HgS in Pnma, temperature: 600, bands: hse06, doping: 19; Boltzmann transport with scattering in proportion to the density of states (r²SCAN's bands fitted to HSE06's, with spin-orbit coupling); thermoelectric power for 10¹⁹ electrons/cm³ at 600 K in the DOS scattering model: -400 μV/K; S (p = 10¹⁹ cm⁻³, T = 600 K, 1/τ ∝ DOS): 490 μV/K
Au<sub>2</sub>SbAsTe<sub>2</sub> in P2<sub>1</sub>/c, temperature: 600, bands: hse06, doping: 19; Boltzmann transport with scattering in proportion to the density of states (r²SCAN's bands fitted to HSE06's, with spin-orbit coupling); thermoelectric power for 10¹⁹ electrons/cm³ at 600 K in the DOS scattering model: -297 μV/K; S (p = 10¹⁹ cm⁻³, T = 600 K, 1/τ ∝ DOS): 331 μV/K
TlCuHfSe<sub>3</sub> in Cmcm, temperature: 600, bands: hse06, doping: 19; Boltzmann transport with scattering in proportion to the density of states (r²SCAN's bands fitted to HSE06's, without spin-orbit coupling); thermoelectric power for 10¹⁹ electrons/cm³ at 600 K in the DOS scattering model: -441 μV/K; S (p = 10¹⁹ cm⁻³, T = 600 K, 1/τ ∝ DOS): 349 μV/K
InSbSi<sub>2</sub>Te<sub>6</sub> in R3, temperature: 600, bands: hse06, doping: 19; Boltzmann transport with scattering in proportion to the density of states (r²SCAN's bands fitted to HSE06's, with spin-orbit coupling); thermoelectric power for 10¹⁹ electrons/cm³ at 600 K in the DOS scattering model: -335 μV/K; S (p = 10¹⁹ cm⁻³, T = 600 K, 1/τ ∝ DOS): 443 μV/K
SnSb2Te4 in R-3m, temperature: 600, bands: hse06, doping: 19; Boltzmann transport with scattering in proportion to the density of states (r²SCAN's bands fitted to HSE06's, with spin-orbit coupling); thermoelectric power for 10¹⁹ electrons/cm³ at 600 K in the DOS scattering model: -64 μV/K; S (p = 10¹⁹ cm⁻³, T = 600 K, 1/τ ∝ DOS): 76 μV/K
ZnPbP<sub>8</sub> in P4/nmm, temperature: 600, doping: 19; scattering in proportion to the density of states in r²SCAN with spin-orbit coupling; thermoelectric power for 10¹⁹ electrons/cm³ at 600 K in the DOS scattering model: -119 μV/K; S (p = 10¹⁹ cm⁻³, T = 600 K, 1/τ ∝ DOS): -174 μV/K